First-principles data

Formula  Space group  Case  Theory  Result
La4RhO7  C2/m  -  DFT (r2SCAN)  nearest neighbours (Rh–O) 1.99 Å; nearest neighbours (La–O) 2.31 Å
ZrNbO4F  P2221  -  DFT (r2SCAN)  highest polar longitudinal frequency 930 cm-1
Hf2TiPt4Sb4  I-42m  -  DFT (r2SCAN)  mean on site force constant (Hf) 215 N/m; mean on site force constant (Ti) 171 N/m; mean on site force constant (Pt) 184 N/m; mean on site force constant (Sb) 168 N/m
Bi3CoO7  Ama2  at 300 K  r2SCAN+U  lattice thermal conductivity 2.1 W/(m K); isotopically pure lattice thermal conductivity 2.1 W/(m K); lattice thermal conductivity in 100 nm grains 1.7 W/(m K); lattice thermal diffusivity 0.84 mm²/s; isochoric heat capacity 2.56 MJ/(m³ K); heat capacity weighted anharmonic linewidth percent of frequency 3.5